With r2SCAN+rVV10, for the best-conducting or the mean polarisation, we obtain for Pt2In3 (space group P-3m1) (wavelength: 633, thickness: 10) (remark: above a zero of ε1 at 1.48 eV that is too damped to count) a lowest plasmon energy (best-conducting or mean polarization) of 12.30 eV.
With r2SCAN+D4, for the best-conducting or the mean polarisation, we obtain for TiSBr (space group Pmmn) (remark: above a zero of ε1 at 0.85 eV that is too damped to count) a lowest plasmon energy (best-conducting or mean polarization) of 20.69 eV.
With r2SCAN, for the best-conducting or the mean polarisation, we obtain for Li2SrZn2Si2 (space group R-3m) a lowest plasmon energy (best-conducting or mean polarization) of 0.82 eV.
With r2SCAN, for the best-conducting or the mean polarisation, we obtain for NiTa8C4S8 (space group P-3m1) (wavelength: 555, thickness: 200) (remark: above a zero of ε1 at 1.90 eV that is too damped to count) a lowest plasmon energy (best-conducting or mean polarization) of 22.31 eV.
Calculations on Fe5CoGa2 (space group P-4m2) with r2SCAN, for the best-conducting or the mean polarisation (remark: above a zero of ε1 at 1.66 eV that is too damped to count) yield a lowest plasmon energy (best-conducting or mean polarization) of 16.44 eV.
Calculations on Mg3PtAl3Ge2 (space group P-62m) with r2SCAN, for the best-conducting or the mean polarisation (remark: above a zero of ε1 at 1.01 eV that is too damped to count) yield a lowest plasmon energy (best-conducting or mean polarization) of 16.29 eV.
With r2SCAN+rVV10, for the best-conducting or the mean polarisation, we obtain for Nb6Mo3Ru (space group P21/m) a lowest plasmon energy (best-conducting or mean polarization) of 11.14 eV.
With r2SCAN, for the best-conducting or the mean polarisation, we obtain for L12 ScAl3 (space group Pm-3m) (remark: above a zero of ε1 at 1.08 eV that is too damped to count) a lowest plasmon energy (best-conducting or mean polarization) of 15.54 eV.
With r2SCAN, for the best-conducting or the mean polarisation, we obtain for BaTaO3 (space group Pm-3m) a lowest plasmon energy (best-conducting or mean polarization) of 2.04 eV.
Calculations on CuAsTe (space group Pnma) with r2SCAN+rVV10, for the best-conducting or the mean polarisation (remark: above a zero of ε1 at 0.35 eV that is too damped to count) yield a lowest plasmon energy (best-conducting or mean polarization) of 16.44 eV.
With r2SCAN+rVV10, for the best-conducting or the mean polarisation, we obtain for YScZn (space group P4/nmm) (remark: above a zero of ε1 at 0.51 eV that is too damped to count) a lowest plasmon energy (best-conducting or mean polarization) of 12.84 eV.
With r2SCAN, for the best-conducting or the mean polarisation, we obtain for ScHfN (space group P-6m2) (remark: above a zero of ε1 at 0.31 eV that is too damped to count) a lowest plasmon energy (best-conducting or mean polarization) of 6.83 eV.
With r2SCAN+rVV10, for the best-conducting or the mean polarisation, we obtain for Ti2Zn3Al3 (space group Pmmm) (remark: above a zero of ε1 at 0.99 eV that is too damped to count) a lowest plasmon energy (best-conducting or mean polarization) of 15.97 eV.
Calculations on gamma-Nb4N3 with r2SCAN, for the best-conducting or the mean polarisation (remark: above a zero of ε1 at 1.11 eV that is too damped to count) yield a lowest plasmon energy (best-conducting or mean polarization) of 17.15 eV.
With r2SCAN, for the best-conducting or the mean polarisation, we obtain for Co2Si3 (space group P-3m1) (remark: above a zero of ε1 at 0.63 eV that is too damped to count) a lowest plasmon energy (best-conducting or mean polarization) of 21.74 eV.
Calculations on PaSb2 (space group P4/nmm) with r2SCAN+rVV10, for the best-conducting or the mean polarisation (remark: above a zero of ε1 at 0.82 eV that is too damped to count) yield a lowest plasmon energy (best-conducting or mean polarization) of 16.09 eV.